Calculated properties

[DD-PBE0 on HSE06 geometries] 4H-SiC, S on the Si site, 4H polytype, charge -1, spin 1/2, on the quasi-cubic site of Si, about Cs symmetry, nucleus: Si with 4 C at 1.88 to 1.89 Å, 3.47 Å from the atom with the most spin, mean of 2 alike (remark: rough, as it's sensitive to the k-mesh; the isotropic part lacks core polarization): isotropic ²⁹Si hyperfine coupling a = -12.1 MHz, axial ²⁹Si hyperfine coupling b (A∥ = a + 2b) = -0.19 MHz
[hybrid DFT (HSE06)] Si, substitutional Se dopant next to Ni in an interstitial position, charge +1, spin 1/2, about Cs symmetry, nucleus: Si with 4 Si at 2.35 to 2.36 Å, 9.17 Å from the atom with the most spin (remark: probably depends on the cell's size; the isotropic part lacks core polarization): isotropic ²⁹Si hyperfine coupling a = -15.6 MHz, axial ²⁹Si hyperfine coupling b (A∥ = a + 2b) = -0.89 MHz
[PBEsol on HSE06 geometries] zircon-type HfSiO4, La on the Hf site, charge 0, spin 1/2, about C1 symmetry, nucleus: Si with 4 O at 1.59 to 1.65 Å, 1.65 Å from the atom with the most spin (remark: the defect's images may have set the spin's place; the isotropic part lacks core polarization): isotropic ²⁹Si hyperfine coupling a = 19.1 MHz, axial ²⁹Si hyperfine coupling b (A∥ = a + 2b) = -0.69 MHz
[r2SCAN on HSE06 geometries] zinc-blende SiGe [F-43m, No. 216], Cr in an interstitial position, an ordered alloy, charge +1, spin 5/2, about Td symmetry, nucleus: Si with 4 Ge at 2.40 Å, 6.07 Å from the atom with the most spin, mean of 12 alike (remark: the isotropic part lacks core polarization): isotropic ²⁹Si hyperfine coupling a = -1.40 MHz, axial ²⁹Si hyperfine coupling b (A∥ = a + 2b) = -0.15 MHz